First-principles data

Crystal & Symmetry & Functional & Result \\
\hline
Ba2 Pt1 Zn6 & P-3m1, No. 164 & r²SCAN & ρλ figure of merit along the worst transport axis 17.7 ×10⁻¹⁶ Ω m² \\
Ag1 Cu3 Ge4 Sr2 & P-4m2, No. 115 & r²SCAN & ρλ figure of merit along the worst transport axis 17.7 ×10⁻¹⁶ Ω m² \\
Mg1 Rh1 Si1 & Pnma, No. 62 & r²SCAN & ρλ figure of merit along the worst transport axis 19.9 ×10⁻¹⁶ Ω m² \\
Ir1 Ru1 S4 & P21/c, No. 14 & r²SCAN & ρλ figure of merit along the worst transport axis 34.8 ×10⁻¹⁶ Ω m²; transport spin polarization 9 % \\